nickel tantalum antimonide (Ni6TaSb) in Cmmm by PBEsol+SOC -> density of states within about 0.2 eV of the Fermi level 0.534 states/eV per atom
SrCu2GeP in I4mm, on the lattice of SrPd2GeP by SCAN -> density of states within about 0.2 eV of the Fermi level 0.262 states/eV per atom
silver boride (Ag2B) in P63/mmc by rMS-RPBEl -> density of states within about 0.2 eV of the Fermi level 0.339 states/eV per atom
lanthanum silver oxide (La2Ag2O5) in C2/m, 8 GPa by PBEsol -> density of states within about 0.2 eV of the Fermi level 0.277 states/eV per atom
delafossite CoO2Pd, +1.2% shear deformation between [11-20] and [0001] by OFR2 -> density of states within about 0.2 eV of the Fermi level 0.163 states/eV per atom, mean Fermi velocity 5.192 10⁵ m/s
hafnium zirconium titanium telluride (HfZrTiTe6) in P3m1 by r2SCAN+rVV10 -> density of states within about 0.2 eV of the Fermi level 0.317 states/eV per atom
tantalum zirconium carbide (TaZrC2) in Pmmn, fixed TaNbC2 cell by rSCAN -> density of states within about 0.2 eV of the Fermi level 0.246 states/eV per atom
palladium silicide (Pd3Si2) in R-3m, (0001) in-plane biaxial strain of +2.4% by TM -> density of states within about 0.2 eV of the Fermi level 0.488 states/eV per atom, mean in-plane stress, positive in tension 5.794 GPa
3R-tantalum diselenide, +1.5% shear deformation between [1-100] and [11-20] by r2SCAN -> density of states within about 0.2 eV of the Fermi level 0.762 states/eV per atom, mean Fermi velocity 2.743 10⁵ m/s
MoCr7 intermetallic in I4/mmm, (001) in-plane biaxial strain of +1% by SCAN+rVV10 -> density of states within about 0.2 eV of the Fermi level 0.609 states/eV per atom, energy relative to the unstrained cell 4.269 meV/atom, mean in-plane stress, positive in tension 5.830 GPa
BaLaCoSe4 in I4mm by mBEEF -> density of states within about 0.2 eV of the Fermi level 0.276 states/eV per atom
L12-ordered Au3Cu, (110) in-plane biaxial strain of +1% by PBEsol (remark: doubtful: the k-mesh, or the interpolation on it, may be too coarse) -> density of states within about 0.2 eV of the Fermi level 0.316 states/eV per atom, mean Fermi velocity 8.312 10⁵ m/s
NbRh2Al3 intermetallic in P4/mmm by SCAN -> density of states within about 0.2 eV of the Fermi level 0.353 states/eV per atom
HfNiP in P-6m2, +1.2% biaxial strain in the (0001) plane by HSE06 -> density of states within about 0.2 eV of the Fermi level 0.434 states/eV per atom, mean Fermi velocity 5.233 10⁵ m/s, energy relative to the unstrained cell 5.795 meV/atom, mean in-plane stress, positive in tension 5.185 GPa
RuPt2Li intermetallic in P4/mmm, fixed RuPt2Au cell by WC -> density of states within about 0.2 eV of the Fermi level 0.908 states/eV per atom, mean Fermi velocity 3.976 10⁵ m/s
Ba2SrCd2 intermetallic in P-3m1, fixed Ba2SrIn2 cell by vdW-DF3-opt2 -> density of states within about 0.2 eV of the Fermi level 1.262 states/eV per atom
Ir2PtNi intermetallic in I-4m2, (001) in-plane biaxial strain of -0.75% by AM05 -> density of states within about 0.2 eV of the Fermi level 1.131 states/eV per atom, mean Fermi velocity 3.496 10⁵ m/s, energy relative to the unstrained cell 2.549 meV/atom, mean in-plane stress, positive in tension -4.028 GPa
ZrNbW2Ge2 in P4mm, on the lattice of ZrNbV2Ge2 by HSE06 -> density of states within about 0.2 eV of the Fermi level 0.383 states/eV per atom
Hf3C2 in P-3m1, on the lattice of Sc3C2 by r2SCAN+SOC -> density of states within about 0.2 eV of the Fermi level 0.672 states/eV per atom
Pt5Au in P4/mmm, +2.4% biaxial strain in the (001) plane, other dimensions held by HSE06 -> density of states within about 0.2 eV of the Fermi level 1.054 states/eV per atom, energy relative to the unstrained cell 26.44 meV/atom, mean in-plane stress, positive in tension 10.15 GPa
ordered Zr2Ge0.5Si0.5 in I422, -4.5% biaxial strain in (100), no Poisson relaxation by MS-B86bl -> density of states within about 0.2 eV of the Fermi level 0.443 states/eV per atom, energy relative to the unstrained cell 85.03 meV/atom, mean in-plane stress, positive in tension -16.91 GPa
palladium boride (Pd2B) in Pnnm, -3.6% biaxial strain in (100), no Poisson relaxation by PBEsol -> density of states within about 0.2 eV of the Fermi level 0.242 states/eV per atom, energy relative to the unstrained cell 46.78 meV/atom, mean in-plane stress, positive in tension -18.35 GPa
Ta3MoGe2C2 in P3m1 by LDA -> density of states within about 0.2 eV of the Fermi level 0.381 states/eV per atom
Li2RhSb in F-43m by r2SCAN -> density of states within about 0.2 eV of the Fermi level 0.446 states/eV per atom, mean Fermi velocity 7.082 10⁵ m/s, Drude plasma energy (mean over directions) 6.378 eV, resistivity times mean free path, ρλ (mean over directions) 8.989 10⁻¹⁶ Ω m²